Computed values

Formula & Method & Remark & Transition-state energy relative to the adsorbed reactant [eV] \\
\hline
bond scission of adsorbed CH3NC(CH2)O that gives CH3NC(CH)O* and H* on ruthenium (10-11) & rev-vdW-DF2 & this method missed its lab check & 0.52 \\